Task: estimate the scalar-relativistic Hartree-Fock result for a neutral Cu atom interacting with a neutral Zr atom in vacuum (lowest electronic state found, head-on collision, by centre-of-mass energy) (remark: not checked against measurements).
Answer: distance of closest approach at 3 eV 1.951 Å, distance of closest approach at 10 eV 1.586 Å, distance of closest approach at 30 eV 1.305 Å, distance of closest approach at 100 eV 1.032 Å, distance of closest approach at 300 eV 0.808 Å and distance of closest approach at 1000 eV 0.604 Å

Task: estimate the scalar-relativistic r²SCAN result for a neutral C atom interacting with a neutral Si atom in vacuum (lowest electronic state found, head-on collision, by centre-of-mass energy) (remark: not checked against measurements).
Answer: distance of closest approach at 1 eV 1.286 Å, distance of closest approach at 3 eV 1.234 Å, distance of closest approach at 10 eV 1.114 Å, distance of closest approach at 30 eV 0.931 Å, distance of closest approach at 100 eV 0.668 Å and distance of closest approach at 300 eV 0.4645 Å

Task: estimate the scalar-relativistic ωB97M-V result for a neutral Mn atom interacting with a neutral Lu atom in vacuum (lowest electronic state found, head-on collision, by centre-of-mass energy) (remark: not checked against measurements).
Answer: distance of closest approach at 1 eV 2.085 Å, distance of closest approach at 3 eV 1.807 Å, distance of closest approach at 10 eV 1.514 Å, distance of closest approach at 30 eV 1.277 Å, distance of closest approach at 100 eV 1.035 Å and distance of closest approach at 300 eV 0.831 Å

Task: estimate the scalar-relativistic ωB97M-V result for an isolated pair of neutral Al and K atoms (lowest electronic state found, head-on collision, by centre-of-mass energy) (remark: not checked against measurements).
Answer: distance of closest approach at 1 eV 2.293 Å, distance of closest approach at 3 eV 1.972 Å, distance of closest approach at 10 eV 1.571 Å, distance of closest approach at 30 eV 1.257 Å, distance of closest approach at 100 eV 0.937 Å and distance of closest approach at 300 eV 0.643 Å

Q: What does scalar-relativistic Hartree-Fock give for an isolated pair of neutral As and Tc atoms (lowest electronic state found, head-on collision, by centre-of-mass energy) (remark: not checked against measurements)?
A: The distance of closest approach at 1000 eV is 0.624 Å and the distance of closest approach at 3000 eV is 0.4504 Å.

Q: What does scalar-relativistic r²SCAN give for a neutral Fe atom interacting with a neutral Y atom in vacuum (lowest electronic state found, head-on collision, by centre-of-mass energy) (remark: not checked against measurements)?
A: The distance of closest approach at 1000 eV is 0.586 Å and the distance of closest approach at 3000 eV is 0.4067 Å.

Task: estimate the scalar-relativistic r²SCAN result for a neutral Ne atom interacting with a neutral I atom in vacuum (lowest electronic state found, head-on collision, by centre-of-mass energy) (remark: not checked against measurements).
Answer: distance of closest approach at 1 eV 2.206 Å, distance of closest approach at 3 eV 1.901 Å, distance of closest approach at 10 eV 1.550 Å, distance of closest approach at 30 eV 1.254 Å, distance of closest approach at 100 eV 0.980 Å and distance of closest approach at 300 eV 0.745 Å

Q: What does scalar-relativistic MP2 give for an isolated pair of neutral Al and Ag atoms (lowest electronic state found, head-on collision, by centre-of-mass energy) (remark: not checked against measurements)?
A: The distance of closest approach at 1 eV is 1.777 Å, the distance of closest approach at 3 eV is 1.676 Å, the distance of closest approach at 10 eV is 1.484 Å, the distance of closest approach at 30 eV is 1.258 Å, the distance of closest approach at 100 eV is 1.002 Å and the distance of closest approach at 300 eV is 0.765 Å.